Compound & Symmetry & Functional & Result \\
\hline
Sr2Ti2Sb2OF2 & I4/mmm & r2SCAN & shear modulus 44 GPa; Young's modulus 110 GPa \\
SrPt3O6 & Cmmm & r2SCANh & formation energy -1.17 eV/atom \\